DFT results

## aluminum at the Σ9 (221)[11̄0] symmetric tilt grain boundary in fcc iridium, one impurity atom per 0.89 nm²
RPBE results
remark: the same calculation in r2SCAN missed its lab check
segregation energy from a substitutional site in bulk Ir (negative if bound) (most stable site): -0.13 eV